Computed values

* ZrNi$_{2}$S$_{4}$ (space group Cm, No. 8): DFT (r2SCAN) volume 17 Å³ per atom
* ScFeZn$_{2}$O$_{5}$ (space group P3m1, No. 156): r²SCAN+U volume 12 Å³ per atom
* FeTl$_{3}$I$_{5}$ (space group Pmma, No. 51): r²SCAN+U+rVV10 volume 37 Å³ per atom
* half-Heusler YPdSb (space group F-43m): DFT (r2SCAN) volume 24 Å³ per atom
* Pt$_{2}$TiSc (space group Cmcm, No. 63): DFT (r2SCAN) volume 17 Å³ per atom
* HgAg$_{5}$Ti (space group P4/nmm, No. 129): DFT (r2SCAN) volume 18 Å³ per atom
* Al$_{8}$Fe$_{7}$ (space group P4/mmm, No. 123): DFT (r2SCAN) volume 13 Å³ per atom
* ordered W$_{0.25}$Mo$_{0.75}$O$_{2}$ (space group C2/m, No. 12): r²SCAN+U volume 12 Å³ per atom